Crystal & Symmetry & Case & Theory & Remark & Result & measured \\
\hline
GaAuBi$_{2}$ & R3m & at 6 GPa & DFT-r2SCAN & - & V/N 28.5 Å³/atom & - \\
Ba$_{2}$AuCu & P4/mmm & - & DFT-PBEsol & - & V/N 29.2 Å³/atom & - \\
MgSe & P42/mnm & +0.8% biaxial strain in the (100) plane & M06 & - & calculated band gap E$_{g}$ 4.37 eV & unstrained MgSe (zincblende, F-43m): band gap = 4.0 eV \\
RbAs & Cmcm & on the lattice of CsAs & DFT-r2SCAN & doubtful & avg. Fermi velocity v$_{F}$ 4.195 10⁵ m/s & - \\
YScV$_{2}$O$_{8}$ & I$\bar{4}$m2 & - & HSE06+BSE & - & E$_{b}$ (lowest direct exciton) 0.812 eV; index of refraction n at a wavelength of 589 nm accounting for electron-hole attraction 2.234 & - \\
HfV$_{4}$W & F$\bar{4}$3m & on the lattice of TiV4W & DFT-HSE06 & - & frequency of the lowest Γ-point optical mode (negative values denote imaginary frequencies) 168.5 cm^-1 & - \\
Ta$_{2}$Ti$_{2}$CN$_{3}$ & P3m1 & - & MACE-MPA-0 (machine-learned potential) & - & formation energy -1.01 eV per atom & - \\
MnFe$_{2}$Al & Fm$\bar{3}$m & on the lattice of MnFe2Ga & PET-OMat-S (machine-learned potential) & - & frequency of the lowest Γ-point optical mode (negative values denote imaginary frequencies) 231.8 cm^-1 & - \\